Calculated properties

At the r2SCAN level, dissolved Mn in TaN (P-6m2) (rich limits set by the pure elements or spontaneous vacancies, ignoring other compounds) (remark: this method missed its lab check) shows an activation energy for N-vacancy-mediated diffusion at equilibrium under Ta-rich conditions, referenced to the most stable site of 9.58 eV and an equilibrium activation energy Q for diffusion via N vacancies in the N-rich limit, measured from its lowest-energy site of 17.54 eV.
According to r2SCAN, dissolved Ta in Nb4N3 (I4/mmm) (chemical potentials bounded by the elemental phases or spontaneous vacancy formation, competing compounds not considered) (remark: not checked against measurements) has a Q_int (equilibrium, Nb-rich, from the most stable site) of 8.98 eV and a Q_int (equilibrium, N-rich, from the most stable site) of 10.61 eV.
According to r2SCAN on HSE06 geometries, the Mn(Ga)–Ca(Ga) pair in GaN (charge -1, spin 2, about Cs symmetry, nucleus: N with 1 Mn at 1.87 Å, 2 Ga at 1.91 Å and 1 Ca at 2.26 Å, 1.87 Å from the atom with the most spin) (remark: in a test radical the isotropic part was over 25% off the all-electron value) has a ¹⁴N isotropic hyperfine coupling constant of 0.26 MHz and an axial part b of the ¹⁴N hyperfine interaction (A∥ = a_iso + 2b) of -1.84 MHz.
At the ωB97M-V//r2SCAN+rVV10 level, the ligand transfer F* + SiCl4 → Cl* + SiFCl3, which hands Cl to the added Zr atom (originally bonded to 6 F; already with 2 Cl in place of as many F) on β-ZrF4(100) with one added ZrF4 unit (1.54 nm² cell) (remark: not checked against measurements; the product has a lower form) shows a ΔE_r from isolated reactants to desorbed products of 0.48 eV and a desorption energy (E_des) of the gas-phase product of 0.61 eV.
According to r2SCAN+rVV10, a surface F atom (bonded to Hf; 0.5 Å below the adsorbate-free surface's top heavy atom) beside intact adsorbed dicobalt hexacarbonyl tert-butylacetylene on fluorinated monoclinic HfO2(-111), with 18.3 F per nm² (coverage 0.76 per nm²) (remark: the surface is metastable, as it has a lower form; a bond of the surface opens) has a fluorine–hafnium bond length of 1.91 Å.
According to r2SCAN with a full core hole, an O atom (of a hydroxyl; neighbours Zn at 2.03 Å (which has 4 O), Zn at 2.12 Å (4 O), Zn at 2.13 Å (4 O); H at 0.972 Å; 0.97 Å from the defect) at interstitial H (charge +1; as a hydroxyl; nearest metals Zn at 2.5 Å, Zn at 2.5 Å, Zn at 2.5 Å, Zn at 2.9 Å and Ga at 2.9 Å) in amorphous Ga-Zn oxide (Ga:Zn = 1:2) (remark: such values missed their lab check; a learned potential made the glass) has an E_onset(with defect) − E_onset(without defect) for the same atom's O K-edge absorption of 1.88 eV and an O K-edge XAS centroid shift vs. the same atom in the defect-free structure of 0.81 eV.
At the HSE06 on r2SCAN geometries level, an O atom (bonded to 4 Zn; 2.62 Å from the defect) at interstitial H (charge -1; as H on metal; nearest metals Zn at 1.6 Å, In at 1.9 Å, Zn at 2.2 Å, Zn at 3.1 Å and In at 3.2 Å) in indium zinc oxide (amorphous, 1 In per 5 Zn) (remark: such values missed their lab check; a learned potential made the glass; usually not the lowest form at this charge; includes a lasting rearrangement of the glass; the sign means little, as η is near 1) shows a ¹⁷O quadrupole coupling constant (C_Q) of -2.43 MHz.
According to PBEsol on HSE06 geometries, S on O's site next to S on O's site in wurtzite ZnO (P63mc) (charge +1, spin 1/2, about Cs symmetry, nucleus: Zn with 2 O at 1.89 Å and 2 S at 2.27 Å, 2.27 Å from the atom with the most spin) (remark: this charge is never the stable one) has a Voronoi atomic spin population ρ of 0.027 electrons.
At the r2SCAN+rVV10//rev-vdW-DF2 level, O3 adsorbed on O-precovered Ru(10-15) with 8.9 O atoms per nm² (slab area 1.35 × 10⁻¹⁴ cm² per cell) (remark: the same calculation in rev-vdW-DF2 missed its lab check on clean surfaces; an adsorbed state may be short-lived; it may split as it lands; the search may have missed a lower arrangement of the layer) shows an adsorption energy E_ads (negative = bound) of -2.90 eV and a ΔE_ads relative to the clean surface (positive = weaker adsorption) of 1.47 eV.
According to HSE06 ΔSCF on r2SCAN+rVV10 geometries, a Si atom (in SiH3; bonded to 3 H, and to O of the surface) of the adsorbed product of the step O-H* + SiH3(NiPr2) → O-SiH3* + HNiPr2 on bixbyite (Ia-3) Y2O3 with a hydroxylated (111) face carrying bridging OH at an areal density of 3.1 nm⁻² (adsorbed at a surface density of 0.52 × 10¹⁴ per cm²) (remark: its lab check passed, but had no case like this; the product may have lower forms) has a Si 2p3/2 binding energy (referenced to the vacuum level of the adsorbate-free surface, calibrated to one measured line) of 105.63 eV.
At the rev-vdW-DF2 on r2SCAN+rVV10 geometries level, the reaction Si-O + HBr → Si-Br + H-O of one molecule with one Si-O bond in amorphous HfSiO4 (at one 1.6 Å bond picked for a low transition state and for a low product, with the attacked Si bonded to 4 O, and the leaving O to 2 Si at an angle of 130° to the bond) (remark: barely checked against measurements; a learned potential made the glass; other bonds change too; probably about 0.2 eV too low, to judge by coupled cluster on molecules; the search is unsure in glasses with a metal; the highest of 2 saddles; includes the molecule's move from another atom, where it may react more easily; the attacked bond doesn't fully break; a higher saddle may lie on the way) shows a barrier to reaction from the molecule's energetically most favourable state beside the bond of 0.25 eV.
According to HSE06 on r2SCAN geometries, a Ga atom (bonded to 4 O; 3.20 Å from the defect) at interstitial H (charge +1; as a hydroxyl; nearest metals Ga at 2.4 Å, Zn at 2.6 Å, Ga at 3.2 Å, Zn at 3.4 Å and Zn at 3.6 Å) in gallium zinc oxide (amorphous, 1 Ga per 1 Zn) (remark: such values missed their lab check; a learned potential made the glass; includes a lasting rearrangement of the glass; the sign means little, as η is near 1) has a C_Q(⁷¹Ga) of -9.5 MHz.